Within r2SCAN meta-GGA, a Ga atom (bonded to 4 O; 2.48 Å from the defect) at an O vacancy (charge 0; the missing O was bonded to 1 In and 2 Ga; nearest metals Ga at 1.6 Å, In at 1.7 Å, Ga at 2.5 Å, Zn at 3.0 Å and Ga at 3.5 Å) in amorphous InGaZnO4 of low density (5.53 g/cm³) (remark: such values missed their lab check; a learned potential made the glass) is found to have a quadrupole coupling C_Q of ⁷¹Ga of 19.0 MHz and a field-gradient asymmetry η of 0.59.